DFT results

Within MACE-MPA-0 (machine-learned potential), CaAg5 [F-43m] is found to have a longitudinal speed of sound in a polycrystal of 3.446 km/s, a transverse speed of sound in a polycrystal of 1.754 km/s and an elastic Debye temperature of 212.8 K. Within GGA-PBEsol, orthorhombic InAl [Pmmn] is found to have a volume of 22 Å³/atom.